Computed values

Formula	System	Functional	Remark	Result
GaAs (110) surface, bare before adsorption, with 5.9 × 10¹⁴ Br atoms/cm² adsorbed	reaction Br(g) → Br(surface), surface area of 1.35 nm² per cell	RPBE//r2SCAN+rVV10	r2SCAN+rVV10 missed its lab check on metals; a rebuilt layer, which a real surface needn't reach	mean reaction energy (from zero up to this coverage) -2.32 eV
initially bare amorphous Al<sub>2</sub>O<sub>3</sub> surface after substitution of 2 Br for each of 2.7 O atoms per nm²	reaction O(surface) + 2 HBr(g) → 2 Br(surface) + H2O(g), surface area of 1.11 nm² per cell	RPBE//r2SCAN+rVV10	not checked against measurements; a rebuilt layer, which a real surface needn't reach; one patch of a glass that a learned potential made	mean reaction energy (from zero up to this coverage) -0.86 eV; mean reaction energy (from 0.9 per nm² up to this coverage) -0.49 eV
bare Al(100) following nitrogen adsorption, 3.1 × 10¹⁴ cm⁻² N added	reaction NH3(g) → N(surface) + 3/2 H2(g), surface area of 1.27 nm² per cell	r2SCAN+rVV10	this method missed its lab check; a rebuilt layer, which a real surface needn't reach	mean reaction energy (from zero up to this coverage) -0.72 eV
bare Rh(111) following nitrogen adsorption, 12.1 × 10¹⁴ cm⁻² N added	reaction N(g) → N(surface), surface area of 0.75 nm² per cell	RPBE//r2SCAN+rVV10	r2SCAN+rVV10 missed its lab check; a rebuilt layer, which a real surface needn't reach; r2SCAN+rVV10's magnetism here may be an artefact	mean reaction energy (from zero up to this coverage) -4.27 eV
bare Mo(100) following hydrogen adsorption, 5.1 × 10¹⁴ cm⁻² H added	reaction H(g) → H(surface), surface area of 0.79 nm² per cell	rev-vdW-DF2//r2SCAN+rVV10	r2SCAN+rVV10 missed its lab check; a rebuilt layer, which a real surface needn't reach; r2SCAN+rVV10's magnetism here may be an artefact	mean reaction energy (from zero up to this coverage) -3.09 eV
initially bare rutile TiO2(110), after replacing 2.6 O per nm² by S	reaction O(surface) + 1/2 S2(g) → S(surface) + 1/2 O2(g), surface area of 1.15 nm² per cell	RPBE//r2SCAN+rVV10	not checked against measurements; sensitive to the slab's thickness	mean reaction energy (from zero up to this coverage) 2.43 eV
initially bare ZrN(100) after substitution of 9.5 N per nm², each by 3 F	reaction N(surface) + 3 HF(g) → 3 F(surface) + NH3(g), surface area of 0.84 nm² per cell	RPBE//r2SCAN+rVV10	not checked against measurements; a rebuilt layer, which a real surface needn't reach; its electronic state is in doubt	mean reaction energy (from zero up to this coverage) -3.13 eV; mean reaction energy (from 7.2 per nm² up to this coverage) -3.36 eV
initially bare CoSi2(111), ending in a Si-Co-Si trilayer, after adsorbing 8.2 S per nm²	reaction H2S(g) → S(surface) + H2(g), 1.10 nm² cell	RPBE//r2SCAN+rVV10	not checked against measurements; a rebuilt layer, which a real surface needn't reach	mean reaction energy (from zero up to this coverage) -0.82 eV
germanium (100)-(2×1) with a single hydrogen on each dimer atom, after 0.8 H per nm² are replaced by fluorine	reaction H(surface) + HF(g) → F(surface) + H2(g), surface area of 1.28 nm² per cell	RPA@PBEsol//r2SCAN+rVV10	r2SCAN+rVV10 missed its lab check on metals	mean reaction energy (from zero up to this coverage) -0.35 eV
otherwise bare NiSi(010) slab (Pnma, with b the smallest lattice parameter) carrying 10.6 O adatoms per nm²	reaction O(g) → O(surface), surface area of 1.13 nm² per cell	rev-vdW-DF2//r2SCAN+rVV10	not checked against measurements; a rebuilt layer, which a real surface needn't reach; the starting surface has a lower form	mean reaction energy (from zero up to this coverage) -6.97 eV
0.7 HF nm⁻² on initially bare Si(111) with the (2×2) adatom–rest-atom reconstruction	reaction HF(g) → HF(surface, split or whole), surface area of 1.53 nm² per cell	HSE06//r2SCAN+rVV10	r2SCAN+rVV10 missed its lab check on metals; a rebuilt layer, which a real surface needn't reach	mean reaction energy (from zero up to this coverage) -3.13 eV
initially clean beta-Si<sub>3</sub>N<sub>4</sub>(10-10) after adsorption of 0.8 × 10¹⁴ HBr molecules/cm²	reaction HBr(g) → HBr(surface, split or whole), surface area of 1.32 nm² per cell	r2SCAN+rVV10	not checked against measurements; a rebuilt layer, which a real surface needn't reach	mean reaction energy (from zero up to this coverage) -4.20 eV
AlN(10-10), with one NH2 on each top Al and one H on each top N, after replacing 2.2 NH2 per nm² by Br	reaction NH2(surface) + 1/2 Br2(g) → Br(surface) + 1/2 N2(g) + H2(g), 0.93 nm² cell	HSE06//r2SCAN+rVV10	not checked against measurements	mean reaction energy (from zero up to this coverage) -0.36 eV
diamond(100)-(2×1), with one H on each dimer atom, after replacing 7.9 H per nm² by Br	reaction H(surface) + HBr(g) → Br(surface) + H2(g), 1.01 nm² cell	HSE06//r2SCAN+rVV10	r2SCAN+rVV10 missed its lab check on metals	mean reaction energy (from zero up to this coverage) 1.15 eV; mean reaction energy (from 4.0 per nm² up to this coverage) 1.40 eV
Br-covered (3.8 per nm²) rearranged C54-TiSi<sub>2</sub>(001), starting from the bare surface	reaction Br(g) → Br(surface), surface area of 1.57 nm² per cell	rev-vdW-DF2//r2SCAN+rVV10	not checked against measurements; a rebuilt layer, which a real surface needn't reach	mean reaction energy (from zero up to this coverage) -3.60 eV
SiO<sub>2</sub>(0001) α-quartz slab, initially clean with siloxane termination, following replacement of oxygen by chlorine (0.7 O nm⁻², 2 Cl for each)	reaction O(surface) + Cl2(g) → 2 Cl(surface) + 1/2 O2(g), surface area of 1.44 nm² per cell	r2SCAN+rVV10	not checked against measurements; a rebuilt layer, which a real surface needn't reach	mean reaction energy (from zero up to this coverage) 0.64 eV
aminated monoclinic HfO<sub>2</sub>(001) (3.8 bridging NH<sub>2</sub>/nm², 3.8 bridging OH/nm²) after adsorption of 3.8 HF/nm²	reaction HF(g) → HF(surface, split or whole), surface area of 1.05 nm² per cell	HSE06//r2SCAN+rVV10	not checked against measurements; a rebuilt layer, which a real surface needn't reach; the starting surface has a lower form	mean reaction energy (from zero up to this coverage) -2.01 eV; mean reaction energy (from 1.9 per nm² up to this coverage) -1.95 eV
bare Ir(100) following sulfur adsorption, 10.2 × 10¹⁴ cm⁻² S added	reaction 1/2 S2(g) → S(surface), surface area of 1.18 nm² per cell	r2SCAN+rVV10	this method missed its lab check	mean reaction energy (from zero up to this coverage) -2.62 eV; mean reaction energy (from 6.8 per nm² up to this coverage) -0.67 eV
hydroxylated (111) surface of MgO bearing 13.1 bridging OH groups per nm², following replacement of 9.8 of these groups per nm² with fluorine	reaction OH(surface) + HF(g) → F(surface) + H2O(g), surface area of 0.92 nm² per cell	(RPA+rSE)@PBEsol//r2SCAN+rVV10	not checked against measurements	mean reaction energy (from zero up to this coverage) -0.77 eV
4H-SiC(000-1) surface with every top-layer C capped by one H, after 12.2 H per nm² are exchanged for Cl	reaction H(surface) + HCl(g) → Cl(surface) + H2(g), surface area of 0.98 nm² per cell	RPBE//r2SCAN+rVV10	r2SCAN+rVV10 missed its lab check on metals; a rebuilt layer, which a real surface needn't reach; on the hexagonally stacked one of this polytype's two terraces	mean reaction energy (from zero up to this coverage) 1.16 eV; mean reaction energy (from 9.2 per nm² up to this coverage) 0.69 eV
bare Nb(110) following bromine adsorption, 6.5 × 10¹⁴ cm⁻² Br added	reaction Br(g) → Br(surface), surface area of 0.92 nm² per cell	r2SCAN+rVV10	this method missed its lab check	mean reaction energy (from zero up to this coverage) -4.55 eV
InP (110) surface, bare before adsorption, with 16.3 × 10¹⁴ Br atoms/cm² adsorbed	reaction Br(g) → Br(surface), surface area of 1.47 nm² per cell	rev-vdW-DF2//r2SCAN+rVV10	r2SCAN+rVV10 missed its lab check on metals; a lower structure may exist; a rebuilt layer, which a real surface needn't reach	mean reaction energy (from zero up to this coverage) -2.40 eV
Si0.5Ge0.5(100)-(2×1), with one Cl on each dimer atom, after adsorbing 6.5 O per nm²	reaction H2O(g) → O(surface) + H2(g), 1.23 nm² cell	r2SCAN+rVV10	this method missed its lab check on metals; a rebuilt layer, which a real surface needn't reach; one random arrangement of the alloy	mean reaction energy (from zero up to this coverage) -1.64 eV
GaN(0001) carrying 0.75 F per outermost Ga atom, with 1.9 N/nm² each replaced by 3 F	reaction N(surface) + 3 HF(g) → 3 F(surface) + NH3(g), surface area of 1.05 nm² per cell	RPBE//r2SCAN+rVV10	not checked against measurements; the polar slab has an unscreened field	mean reaction energy (from zero up to this coverage) -1.51 eV; mean reaction energy (from 1.0 per nm² up to this coverage) -1.21 eV
hydroxylated monoclinic ZrO2(001), with 7.5 bridging OH per nm², after replacing 7.5 OH per nm² by Cl	reaction OH(surface) + HCl(g) → Cl(surface) + H2O(g), 1.07 nm² cell	rev-vdW-DF2//r2SCAN+rVV10	not checked against measurements	mean reaction energy (from zero up to this coverage) 0.08 eV; mean reaction energy (from 5.6 per nm² up to this coverage) 0.16 eV
previously adsorbate-free (001) face of monoclinic-phase WO<sub>3</sub> in which 2.8 oxygen atoms per nm² have been exchanged for sulfur	reaction O(surface) + H2S(g) → S(surface) + H2O(g), surface area of 1.08 nm² per cell	r2SCAN+rVV10	not checked against measurements	mean reaction energy (from zero up to this coverage) 0.12 eV; mean reaction energy (from 1.8 per nm² up to this coverage) 0.12 eV
bare Pd(111) following bromine adsorption, 1.3 × 10¹⁴ cm⁻² Br added	reaction HBr(g) → Br(surface) + 1/2 H2(g), surface area of 0.79 nm² per cell	rev-vdW-DF2//r2SCAN+rVV10	r2SCAN+rVV10 missed its lab check; its electronic state is in doubt; r2SCAN+rVV10's magnetism here may be an artefact	mean reaction energy (from zero up to this coverage) -1.44 eV
initially bare In0.5Ga0.5As(110), after adsorbing 1.4 Cl per nm²	reaction HCl(g) → Cl(surface) + 1/2 H2(g), 1.46 nm² cell	RPBE//r2SCAN+rVV10	r2SCAN+rVV10 missed its lab check on metals; a rebuilt layer, which a real surface needn't reach; the alloy is an ordered stand-in	mean reaction energy (from zero up to this coverage) -0.59 eV
bare W(110) following sulfur adsorption, 10.6 × 10¹⁴ cm⁻² S added	reaction S(g) → S(surface), surface area of 0.85 nm² per cell	rev-vdW-DF2//r2SCAN+rVV10	r2SCAN+rVV10 missed its lab check	mean reaction energy (from zero up to this coverage) -5.64 eV
clean rutile SnO<sub>2</sub>(110) surface after O → 2 F exchange at 3.1 O sites per nm²	reaction O(surface) + F2(g) → 2 F(surface) + 1/2 O2(g), surface area of 1.29 nm² per cell	HSE06//r2SCAN+rVV10	not checked against measurements; sensitive to the slab's thickness	mean reaction energy (from zero up to this coverage) -4.94 eV
initially bare α-MoO3(010), after adsorbing 10.8 HCl per nm²	reaction HCl(g) → HCl(surface, split or whole), 1.29 nm² cell	rev-vdW-DF2//r2SCAN+rVV10	not checked against measurements; a rebuilt layer, which a real surface needn't reach; the slab may be too thin	mean reaction energy (from zero up to this coverage) -0.36 eV; mean reaction energy (from 7.0 per nm² up to this coverage) -0.33 eV
bare Au(111) following fluorine adsorption, 1.1 × 10¹⁴ cm⁻² F added	reaction 1/2 F2(g) → F(surface), surface area of 0.87 nm² per cell	rev-vdW-DF2//r2SCAN+rVV10	r2SCAN+rVV10 missed its lab check	mean reaction energy (from zero up to this coverage) -1.75 eV